When Ni on the Li site in LiSrSbS3 [#14] (1 in 4) is calculated with AM05, the total spin moment m_s of the cell is 1.002 μ_B and the max. atomic spin moment m_s is 0.752 μ_B.
We ran PBEsol on the (010) facet of Pt2AuAg [#12] (8.4 Å film) and found that its surface energy γ is 1.83 J m-2.
We ran LAK on In3AlP3Sb [#39] (remark: doubtful: it includes the strain energy of another functional's geometry) and found that its ΔE_f is -0.42 eV atom⁻¹.
When the (110) facet of SiO2 (silicon dioxide) [#82] (6.3 Å film) is calculated with r2SCAN, the valence band maximum below the vacuum level is 8.49 eV. In experiments on SiO2 (amorphous), the ionisation energy is 9.4 eV.
We ran PET-OMat-S (machine-learned potential) on the (100) facet of ordered TiSi0.5Ge1.5 [#5] (8.7 Å film) and found that its surface energy γ is 1.32 J m-2.
When Br on the O site (site 2 of 3) in Pb2ZrTiO6 (lead zirconate titanate 50/50) [#107] (1 in 18) is calculated with PBEsol, the substitution energy is 3.93 eV.
We ran PBEsol on Si on the Al site in TiTaAlC [#164] (1 in 8) and found that its density of states within about 0.4 eV of the Fermi energy is 0.324 states/eV per atom.
We ran PBE on Hf substituting for Bi in BiRuO3 [R3c] (1 in 6) and found that its lattice constant a is 5.769 Å, its lattice parameter c is 12.63 Å, its ⟨d⟩ from the doped site to its 6 NNs is 2.156 Å and its lattice volume change on a per-atom basis is -1.693 %.
When Ca2HfRuO6 [#87] is calculated with PBE, the theoretical E_g is 0.00 eV.
When Fe3Co4Ni5 [Pmmm] is calculated with r2SCAN, the density of states within about 0.4 eV of the Fermi energy is 0.658 states/eV per atom, the spin polarization near E_F is -58.43 % and the max. atomic spin moment m_s is 3.063 μ_B.
We ran PBE on the (111) surface of In [Im-3m] (5.5 Å film) and found that its mean distance to the closest neighbouring atom is 3.190 Å, its slab thickness d between the centres of the outermost atoms is 3.206 Å and its shortest nearest-neighbor distance is 3.112 Å.
We ran RPBE on Pb on the Al site in ScAl2As3 [#187] (25% Pb) and found that its density of states within about 0.4 eV of the Fermi energy is 0.369 states/eV per atom.